First-principles data

ordered Ba₀.₅Sr₀.₅HfO₃ (P4/mmm, tetragonal); LAK; electron effective mass 0.50 m_e
ZnMn3O7 (R-3), +2% biaxial strain in the (0001) plane; DFT-PBEsol (remark: doubtful); electron effective mass 4.47 m_e
CuPt-ordered GaP₀.₅As₀.₅; rSCAN; electron effective mass 0.11 m_e
Mg2SiO4 (Fd-3m); DFT-PBEsol; electron effective mass 0.38 m_e
ScLuS₃ (R3̄c, rhombohedral); DFT-PBEsol (remark: doubtful); electron effective mass 0.78 m_e
ordered W₀.₅Mo₀.₅SeTe (P6̄m2, hexagonal), +2.25% uniaxial strain along [1-100]; revPBE; electron effective mass 0.49 m_e
NaLaSn₂O₆ (P4/mmm, tetragonal); DFT-r2SCAN; electron effective mass 0.25 m_e
GeSiN₂O (Cc, monoclinic), +2% uniaxial strain along [010], other dimensions held; GLLB-SC; electron effective mass 0.44 m_e
ordered AlTe₀.₂₅Se₀.₃₇₅S₀.₃₇₅ (Cm, monoclinic); rev-vdW-DF2; electron effective mass 0.45 m_e
ordered Al₀.₅Ga₀.₅P₀.₅As₀.₅ (Pm, monoclinic); DFT-PBEsol (remark: doubtful); electron effective mass 0.17 m_e
Zn₆SSe₃Te₂ (P3m1, trigonal), at 4.5 GPa; GLLB-SC; electron effective mass 0.14 m_e
Ruddlesden-Popper Sr₂SnO₄ (I4/mmm, tetragonal), -0.8% biaxial strain in the (110) plane; mBJ; electron effective mass 0.45 m_e
ordered ZnSe₀.₆Te₀.₄ (Imm2, orthorhombic), -1% uniaxial strain along [001]; DFT-r2SCAN; electron effective mass 0.12 m_e
A-type La₂O₃; DFT-PBE (remark: doubtful); electron effective mass 1.53 m_e
ScLaAl₂O₆ (P3̄m1, trigonal); DFT-r2SCAN; electron effective mass 2.33 m_e
Pb₂Sn₂N₃F₃ (Pmmm, orthorhombic); DFT-r2SCAN; electron effective mass 0.18 m_e